First-principles data

## diamond cubic silicon, Zn interstitial defect, charge +1, spin 1/2, about Td symmetry, nucleus: Si with 4 Si at 2.35 to 2.36 Å, 4.54 Å from the atom with the most spin, mean of 12 alike
HSE results
remark: probably depends on the cell's size; the isotropic part lacks core polarization
eigenvalue of A(²⁹Si) closest to zero: -2.06 MHz
²⁹Si hyperfine parameter A_2 (principal values ordered by magnitude): -2.18 MHz
largest-magnitude principal value of the ²⁹Si hyperfine tensor: -4.93 MHz